With optB88-vdW//r2SCAN+rVV10, we obtain for the reaction MoO2Cl2 → MoCl* + O* + O* + Cl* (in which further bonds part too) on W (110), bare (1.13 nm² cell) (remark: not checked against measurements; other bonds change too) a ΔE, separated reactants → adsorbed products, annealed surface of -5.45 eV.